Computed values

Task: estimate the RPBE//rev-vdW-DF2 result for loss of a C atom from CCHC(C)CHCHCC* to the Ru(0001) surface, leaving CCHCHC(C)CHC* + C*.
Answer: activation energy from the adsorbed reactant 0.77 eV

Task: estimate the rev-vdW-DF2 result for the reaction CH3C(O)CHCHCHCHCH* → CH2C(O)CHCHCHCHCH* + H* on Mo(110) (remark: this method missed its lab check).
Answer: activation energy from the adsorbed reactant 0.79 eV